Calculated properties

Ru(0001), with a quarter layer of O in hcp hollows (2×2), surface O atom (bonded to 3 Ru, and to Si of the adsorbate; 0.1 Å above the adsorbate-free surface's top heavy atom) beside intact adsorbed SiBr4, coverage 0.99 per nm² | r2SCAN+rVV10 (remark: at best metastable, as a reacted form is lower) | O–Ru bond length 2.10 angstrom | interatomic distance of the O-Si bond (substrate to adsorbate) 1.67 angstrom